Q: What does r2SCAN on HSE06 geometries give for a scandium atom occupying a germanium lattice site in rutile GeO2 (charge 0, spin 1/2, about Cs symmetry, nucleus: Sc with 6 O at 1.96 to 2.16 Å, part of the defect, 2.16 Å from the atom with the most spin) (remark: not checked against measurements)?
A: The scandium-45 quadrupole coupling constant (QCC) is -21.6 MHz.

Task: estimate the DD-PBE0 on HSE06 geometries result for a scandium atom occupying a silicon lattice site paired with a fluorine interstitial in 4H-SiC in P6_3mc, no. 186 (4H polytype, charge +1, spin 1/2, on the quasi-cubic site of Si, about Cs symmetry, nucleus: Sc with 1 F at 1.88 Å, 4 C at 2.06 to 2.20 Å and 3 Si at 2.60 Å, part of the defect, 2.17 Å from the atom with the most spin) (remark: not checked against measurements).
Answer: scandium-45 quadrupole coupling constant (QCC) -22.5 MHz